A Cl atom (bonded to 3 La of the surface) of reacted Si2Cl6 (split into Cl4Si2 (on La and O) and 2 × Cl (on La)) on adsorbate-free hexagonal La2O3(0001) (adsorbate coverage of 0.83 per nm²) was studied in r2SCAN+rVV10 (remark: other products may be lower), where its distance from Cl to the nearest surface La atom equals 3.01 Å, its longest adsorbate–surface Cl–La bond equals 3.26 Å and its height above the topmost non-hydrogen atom of the adsorbate-free surface equals 1.6 Å.